| compound | system | method | remark | result |
|---|---|---|---|---|
| wurtzite-type AlN substituted with calcium on 6.25% of the cation sites and compensating nitrogen vacancies on 2.08% of the nitrogen sites | zero external stress, random alloy modelled by one Al45Ca3N47 SQS, no domain walls | r²SCAN+rVV10 | not checked against measurements | stiffness coefficient C11 341 GPa; stiffness coefficient C12 122 GPa; stiffness coefficient C13 88 GPa; stiffness coefficient C33 283 GPa; stiffness coefficient C44 104 GPa |
| wurtzite-type AlN substituted with beryllium on 6.25% of the cation sites and compensating nitrogen vacancies on 2.08% of the nitrogen sites | zero external stress, random alloy modelled by one Al45Be3N47 SQS, no domain walls | HSE06 | not checked against measurements | stiffness coefficient C11 379 GPa; stiffness coefficient C12 134 GPa; stiffness coefficient C13 107 GPa; stiffness coefficient C33 354 GPa; stiffness coefficient C44 116 GPa |
| wurtzite AlN with Ca on 8.33% of the cation sites and Zr on 8.33% of the cation sites | (0001) film at -2% biaxial strain, one quasi-random Al40Ca4Zr4N48 cell, single domain | r²SCAN+rVV10 | not checked against measurements | stiffness coefficient C11 351 GPa; stiffness coefficient C12 159 GPa; stiffness coefficient C13 122 GPa; stiffness coefficient C33 336 GPa; stiffness coefficient C44 88 GPa |
| polar orthorhombic (Pca21) Hf0.5Zr0.5O2 with Ga on 9.38% of the cation sites and V on 9.38% of the cation sites | cell and ions relaxed to zero stress, single Hf13Zr13Ga3V3O64 SQS cell, single-domain state, 1 along the long axis, 3 along P measured from the fluorite phase | r²SCAN+rVV10 | not checked against measurements | stiffness coefficient C11 230 GPa; stiffness coefficient C22 353 GPa; stiffness coefficient C33 360 GPa; stiffness coefficient C23 133 GPa; stiffness coefficient C13 74 GPa; stiffness coefficient C12 98 GPa |